DFT results

Q: What does rev-vdW-DF2 give for an ordered monolayer of the amine C4H11N (R-NH2 → RNH2*, R = butyl) on adsorbate-free TiN(100) (3.74 molecules per nm², 1 per cell) (remark: this kind of calculation missed its lab check; such tilts were far too large)?
A: The tilt of the tails from the surface normal is 65 degrees.

Q: What does rev-vdW-DF2 give for an ordered monolayer of the thiol C7H8S (R-SH → RS* + H*, R = benzyl, H* on a surface anion) on bare monoclinic ZrO2(-111) substrate (2.25 molecules per nm², 1 per cell) (remark: this kind of calculation missed its lab check; such tilts were far too large)?
A: The tilt of the tails from the surface normal is 72 degrees.

Task: estimate the rev-vdW-DF2 result for an ordered monolayer of the alkyne C10H18 (R-C≡CH → RCC* + ½ H2, R = octyl) on unmodified platinum (111) (3.75 molecules per nm², 1 per cell) (remark: this kind of calculation missed its lab check; such tilts were far too large).
Answer: tilt of the tails from the surface normal 49 degrees